r2SCAN gives the (101) surface of CaNi2Si2 [I4/mmm] (ending in half a plane of Ca over Ni) a surface energy of 1.50 J/m².